DFT-LDA gives the (11-20) surface of NiAgAl3 (R3m) (8.5 Å film) (remark: doubtful: it includes the strain energy of another functional's geometry) a γ_surf of 1.34 J m⁻².
TM gives HfNiGe (11-20) (P6_3mc) (8.1 Å thick layer) (remark: doubtful: it includes the strain energy of another functional's geometry) a γ_surf of 2.56 J m⁻².
HSE gives Hg2ZnTe3 (100) (I-4m2) (6.7 Å thick layer) a γ_surf of 0.19 J m⁻².
EAM (force field) gives Ta5Mo2 (101) (I4/mmm) (9.6 Å thick layer) a γ_surf of 2.44 J m⁻².